Simulation summary

1. TiNb2Mo (110) surface (Fm-3m), 6.8 Å thick film: r²SCAN+SOC work function 4.57 eV
2. Ti2Ni2Ga (100) surface (P4/mbm), 10.0 Å thick film: PBEsol work function 3.81 eV